Simulation summary

Crystal & System & Method & Remark & Result \\
\hline
Si(100)-(2×1), with one Cl on each dimer atom & etch step (*O)(*Si)(*SiCl)SiCl + HCl(g) → (*O)(*SiCl)SiCl2 + *SiH (HCl breaking the Si-Si back bond; O inserted in one of its back bonds), 1.18 nm² cell & HSE06-D3(BJ)//r²SCAN+rVV10 with a ωB97M-V cluster correction & not checked against measurements & adsorption energy before reaction (negative if bound) -0.14 eV; reaction energy (from the separated reactants to the product) -0.65 eV \\
4H-SiC & B_C–O_i pair, 4H polytype, charge +1, on the C site with 4 Si at 1.89 Å, atom: O with 1 B at 1.38 Å and 2 Si at 1.75 to 1.76 Å, part of the defect & PBEsol ΔSCF on r²SCAN geometries & such values missed their lab check & core-level O 1s binding-energy shift (relative to O on C's site at charge +2) -0.62 eV \\
a-InGaZnO (In:Ga:Zn = 1:1:4) & O atom (bonded to 1 Ga and 3 Zn; 3.16 Å from the defect) at an O vacancy (charge +2; the missing O was bonded to 2 Ga and 1 Zn; nearest metals Zn at 2.6 Å, Ga at 3.0 Å, Zn at 3.1 Å, Ga at 3.1 Å and In at 3.1 Å) & r²SCAN & such values missed their lab check; a learned potential made the glass; includes a lasting rearrangement of the glass & quadrupole coupling C_Q of ¹⁷O -3.83 MHz; field-gradient asymmetry η 0.36 \\
bixbyite In2O3 & Cr_In center, at the In site with 6 O neighbors (average distance 2.19 Å), spin moment 2 μB in the +1 charge state and 3 μB in the 0 charge state, with the 0 charge state in a metastable structure & DD-r²SCAN & such barriers missed their lab check, and real ones can be far lower & classical capture barrier from the configuration-coordinate curves (electron capture at charge +1) 0.08 eV; Marcus capture barrier (electron capture at charge +1) 0.11 eV \\
single Pd atom on freestanding monolayer 1H-MoSe2 with an O_Se substitutional defect in the upper face & at the transition state for crossing the sheet & r²SCAN+rVV10 & - & height above the sheet's mid-plane 1.14 Å; Bader charge of Pd 0.02 e; Hirshfeld moment of Pd 0.02 μB; net spin moment 0 μB; shortest Pd-Se distance 2.34 Å; shortest Pd-Mo distance 2.38 Å \\
hydrogenated amorphous SiCN with 39 atomic percent hydrogen (simulated as Si36N22C28H54) & reaction Si-H + H2S → Si-SH + H2 of one molecule with one Si-H bond, scissile bond 1.49 Å, one site picked for a low-lying TS, Si reaction center bound to 1 H, 2 N and 1 C, departing H bound to 1 Si & rev-vdW-DF2 on r²SCAN+rVV10 geometries & not checked against measurements; the glass is a bond-switching model & energy of the molecule beside the bond before it reacts (relative to the free gas and the empty glass) -0.50 eV \\
Cu3Au-type SnPt3 & after r2SCAN structural relaxation & HSE06 + Boltzmann transport with a constant mean free path & the same calculation in r2SCAN missed its lab check; the lattice has imaginary phonons at 295 K in one or more functionals; the mean Hall coefficient's sign depends on the scattering that is assumed & ordinary weak-field Hall coefficient at 295 K (negative if electron-like) 4.05 ×10⁻¹⁰ m³/C \\
cyclo[CCCCHCHCH]_ad → CCHCHCHCC_ad on the (211) surface of Rh & - & rev-vdW-DF2 & the barrier may be too low, as DFT didn't follow the whole path & C-C distance in the transition state (breaking bond) 1.87 Å; magnitude of the transition state's imaginary frequency (rigid slab) 146 cm-1; net Bader charge on the adsorbate in the transition state -0.68 e; zero-point correction to the forward barrier -0.08 eV \\
first transition state for cleavage of the Ge–Sn bond in the GeSn cluster model Ge(OH)3-SnH3 by HF2⁻ in aqueous solution & 3 further explicit waters, etchant at 1 mol/L, associative path; at this point: Ge-F forms & ωB97M-V/SMD//B3LYP-D4 & - & Ge-Sn Wiberg bond order (bond to the leaving group) 0.87; intrinsic atomic orbital charge on the central Ge 1.26 e; intrinsic atomic orbital charge on the leaving Sn 0.56 e; Ge-F Wiberg bond order (forming bond) 0.14 \\
first intermediate in the aqueous cleavage of the Si-O bond of SiH(OH)2-OSiH3 (a cluster model of hydrogen silsesquioxane) by HF with H3O⁺ & 3 further explicit waters, etchant at 1 mol/L, its parts already together, associative path; at this point: adduct & B3LYP-D4/C-PCM & - & Si-O distance (bond to the leaving group) 1.783 Å; Si-F distance (new bond) 1.734 Å; angle between the new bond and the bond to the leaving group 177 degrees \\
decomposition of surface-bound MoF2 to surface-bound MoF and F on Mo(110) with 6.2 coadsorbed I atoms per nm² & lateral cell area: 1.12 nm² & harmonic transition-state theory on RPBE//rev-vdW-DF2 & the saddle has no imaginary mode on a rigid slab & log10 of the forward rate constant in s⁻¹ (200 °C) 7.3; log10 of the forward rate constant in s⁻¹ (300 °C) 8.3; log10 of the forward rate constant in s⁻¹ (400 °C) 9.0; log10 of the backward rate constant in s⁻¹ (300 °C, per site at unit coverages) 6.9 \\
amorphous Ta2O5 surface with an OH density of 4.7 nm⁻² & MoO2Cl2 adsorbed on a full inhibitor layer of bis(dimethylamino)dimethylsilane (bound by SiMe2(NMe2)2 + H* → SiC4H12N* + C2H7N; 3.1 per nm²), less one molecule per cell,, surface cell area 1.27 nm², p = 10 Pa & transition-state theory on r²SCAN+rVV10 & not checked against measurements; a better pose may have been missed; one patch of a glass that a learned potential made; the slab has a lower form; with estimated vibrations & log10 of the equilibrium fractional coverage by the intact molecule, ignoring reactions (400 °C) -9.9 \\